First-principles data

Task: estimate the mBEEF result for a (010)-oriented surface of IrPdSi₂ in P2₁/m, No. 11 (t_film = 8.8 Å).
Answer: surface energy 2.03 J/m2

Q: What does r2SCAN+rVV10 give for a 2D form of Fe₂Ga₂S₅ in P6₃/mmc, No. 194 (2-layer stack) (remark: not the ground state)?
A: The cleavage energy is 0.08 J/m2.

Q: What does BEEF-vdW give for a (110)-oriented surface of Ag₇Cu₃ in P4/mmm, No. 123 (t_film = 8.1 Å) (remark: doubtful: it includes the strain energy of another functional's geometry)?
A: The surface energy is 0.91 J/m2.

Q: What does r2SCAN+D3(BJ)-ATM give for a Br-for-F substitution in RbH₂OF in Pnma, No. 62 (1 in every 8 substituted)?
A: The energy of substitution is 2.47 eV.

Task: estimate the DFT-HSE06 result for a Ni-for-Cr substitution (site 3 of 4) in TlCr₃Se₅ in P1̄, No. 2 (1 in every 12 substituted).
Answer: electronic density of states near the Fermi level (within about 0.4 eV) 0.147 states/eV per atom, spin polarization near the Fermi level 74.37 %, net magnetic moment of the simulation cell (spin only) 34 Bohr magnetons and largest atomic spin magnetic moment 3.171 Bohr magnetons

Task: estimate the DFT-PBEsol result for a Ga-for-Si substitution (6-fold site) in benitoite-type BaSi₄O₉ (1 in every 8 substituted).
Answer: optical reflectance for 589 nm light 5.471 %, real refractive index (589 nm) 1.606, optical extinction coefficient at a wavelength of 589 nm 0.068, real refractive index (193 nm) 2.051 and optical extinction coefficient at a wavelength of 193 nm 0.100

Task: estimate the DFT-PBEsol result for Sb substituting for Ge in Mg3CuAl3Ge2 in P31m (1 in 6).
Answer: energy of substitution 0.33 eV

Task: estimate the PET-OMat-S (machine-learned potential) result for Sc₂Ni₃Si in P6₃/mmc, No. 194.
Answer: Voigt–Reuss–Hill shear modulus 78.45 GPa, isotropic Young's modulus in the Voigt–Reuss–Hill (VRH) scheme 198.4 GPa, second-order elastic constant C11 265.9 GPa, second-order elastic constant C12 70.06 GPa, second-order elastic constant C13 78.12 GPa and second-order elastic constant C33 278.9 GPa